crystal	symmetry	case	method	remark	result	lab value
GaAl7	Cmmm	-	PBEsol	-	unit-cell edge length a 8.220 Å; b-axis lattice constant 11.37 Å; unit-cell edge length c 2.805 Å	-
OsFe₂NiB₄	Pm, No. 6	-	PBE	-	D_calc 9.773 g/cm³; average distance from each atom to its closest neighbor 1.976 Å; unit-cell edge length a 4.063 Å; b-axis lattice constant 2.961 Å; unit-cell edge length c 5.703 Å; cell angle beta (conventional cell) 90.78 degrees	-
MnCo	P6̄m2, No. 187	-	PET-OMat-S (machine-learned potential)	-	atomic volume 10.4 A^3/atom	-
WSTe	P6₃mc, No. 186	2D sheet, 2 ML	PET-OMat-S+D3(BJ) (machine-learned potential)	-	cleavage energy 0.65 J/m^2	-
tetragonal GeO₂	-	(100) surface, film thickness 8.9 Å	HSE03	-	computed electronic band gap 3.78 eV	bulk GeO2 (rutile, P42/mnm): band gap 4.68 eV
MnCoCuAl	P4mm, No. 99	-	PBEsol	not the ground state	computed electronic band gap 0.00 eV	-
ilmenite-type ZnSiO₃	R3̄, No. 148	-	PBEsol	-	largest normal-mode wavenumber at the simulation cell's Brillouin-zone center 769.4 cm⁻¹	-
TiSiC2	P3m1	Sb substituting for Si (site 1 of 2), 1 in 8	PET-OMat-S+D3(BJ) (machine-learned potential)	-	substitution energy 2.18 eV	-
YNi₄B	P6/mmm, No. 191	Sc(Y) (18-fold site), Sc doping level: 16.7%	PW91	-	average DOS within approximately ±0.4 eV of the Fermi level 0.560 states/eV per atom	-
RuCuAl4	I422	(100) surface, 8.9 Å film	LDA	-	vacuum work function 4.29 eV	-
WMo₅	P2/m, No. 10	(100) surface, film thickness 8.1 Å	r²SCAN	-	vacuum work function 4.07 eV	-
SnGeO4	P-421m	(100) surface, 6.9 Å film	PBE0@PBE	-	electron affinity (EA) 5.63 eV	-
WMoSe₂Te₂	P3m1, No. 156	Sb(Te) (site 3 of 4), 1-in-12 replacement	rev-vdW-DF2	doubtful	cell spin magnetic moment 0.022 μ_B; maximum site-projected spin moment 0.003 μ_B	-
AlBP₂	C2/m, No. 12	Ge(P) (next to 1 B), Ge doping level: 6.25%	PBEsol	-	unit-cell edge length a 11.97 Å; b-axis lattice constant 3.353 Å; unit-cell edge length c 6.285 Å; average distance from the impurity site to its closest neighbour 2.041 Å; volume change per atom 0.192 %	-
Li4Mg2AuGa	R3m	(11-20) surface, 9.2 Å film	PBE	-	vacuum work function 3.62 eV	-
ZrO₂	Pca2₁, No. 29	(100) surface, film thickness 8.0 Å	PBE	-	ionization potential 7.13 eV	-